DFT results

Q: What does r2SCAN give for the neutral Ga vacancy (VGa) (8-fold site) in Ti₅Ga₄ (space group No. 193) (36-atom host supercell) (remark: doubtful: the average over energy may be far from the value at the Fermi level itself, and can even change the other way)?
A: The DOS within ~0.4 eV of E_F is 0.991 states/eV per atom.

Q: What does BLYP give for Al at the Ge position (AlGe) (next to 1 Ge and 3 Sn) in Ge₃Sn (space group No. 156) (site fraction 1/27)?
A: The DOS within ~0.4 eV of E_F is 0.120 states/eV per atom.

Q: What does LDA give for Mo₃Ag (space group No. 10)?
A: The DOS within ~0.4 eV of E_F is 0.785 states/eV per atom.

Task: estimate the r2SCAN result for TiSn3S4Se4 (space group C2/m) (remark: doubtful: the average over energy may be far from the value at the Fermi level itself, and can even change the other way).
Answer: DOS within ~0.4 eV of E_F 0.157 states/eV per atom

Task: estimate the PBEsol result for P at the N position (PN) (next to 2 Hf and 4 Ti) in HfTiN₂ (space group No. 123) (12.5% P doping).
Answer: DOS within ~0.4 eV of E_F 0.300 states/eV per atom

Q: What does PBEsol give for Sb at the Nb position (SbNb) in Hf₂Ta₃NbN₆ (space group No. 187) (site fraction 1/4)?
A: The DOS within ~0.4 eV of E_F is 0.297 states/eV per atom.

Task: estimate the AM05 result for CrNi₂S₄ (space group No. 227).
Answer: DOS within ~0.4 eV of E_F 0.622 states/eV per atom

Q: What does r2SCAN give for Cd substituting for Al (6-fold site) in InGaAl2Sb4 (space group P222) (1 in 8)?
A: The DOS within ~0.4 eV of E_F is 0.342 states/eV per atom.

Task: estimate the PBE+D3(BJ) result for Br substituting for Te (site 1 of 4) in NbWSe2Te2 (space group P3m1) (1 in 12) (remark: doubtful: the average over energy may be far from the value at the Fermi level itself, and can even change the other way).
Answer: DOS within ~0.4 eV of E_F 0.485 states/eV per atom

Q: What does PBE give for TiNbCoRu (space group Imma)?
A: The DOS within ~0.4 eV of E_F is 0.819 states/eV per atom, the spin polarisation near the Fermi level is 18.87 % and the largest single-site spin moment (m_max) is 1.329 μB.

Task: estimate the PBE result for ZrTi₃Mo₄Si₈ (space group No. 5).
Answer: DOS within ~0.4 eV of E_F 0.606 states/eV per atom

Task: estimate the PBEsol result for Si₂CGe (space group No. 26).
Answer: DOS within ~0.4 eV of E_F 0.105 states/eV per atom